Computed values

* MgCu3Al4Sn (space group No. 119): r²SCAN enthalpy of formation -0.15 eV/atom